Computed values

RPBE ΔSCF on r2SCAN+rVV10 geometries run on bare RuAl(110), surface Al atom (bonded to 6 Ru and 3 Al, and to Co of the adsorbate; level with the adsorbate-free surface's top heavy atom; one of 2 alike) beside intact adsorbed CoCp2, coverage 1.00 per nm² (remark: its lab check passed, but had no case like this; partly dissociated, with a bond stretched by over 18%; may be in another magnetic state; at best metastable, as a reacted form is lower) finished: core-level Al 2p3/2 binding-energy shift (relative to the substrate's own line) = 0.04 eV
r2SCAN ΔSCF on r2SCAN+rVV10 geometries run on (0001) surface of AlN with three fluorine atoms for every four outermost aluminum atoms, surface Al atom (bonded to F and 2 N, and to F of the adsorbate; 1.8 Å below the adsorbate-free surface's top heavy atom) beside reacted CF2 (split into C (on Al and N) and 2 × F (on Al)), adsorbed at a surface density of 1.00 × 10¹⁴ per cm² (remark: its lab check passed, but had no case like this; the slab has an unscreened polarization field; the slab's own field lowers the top's lines by roughly 0.55 eV against the substrate's; other products may be lower) finished: core-level Al 2p3/2 binding-energy shift (relative to the substrate's own line) = 0.77 eV, initial-state part of the Al 2p3/2 shift (relative to the substrate's own line) = 0.14 eV
PBEsol ΔSCF on r2SCAN+rVV10 geometries run on clean amorphous Al2O3, surface Al atom (bonded to 4 O; 2.4 Å below the adsorbate-free surface's top heavy atom) beside reacted InMe3 (split into C2H6In (on O) and CH3 (on Al)), adsorbed at a surface density of 0.90 × 10¹⁴ per cm² (remark: its lab check passed, but had no case like this; one small patch, and a learned potential made the glass; other products may be lower) finished: core-level Al 2p3/2 binding-energy shift (relative to the substrate's own line) = 0.30 eV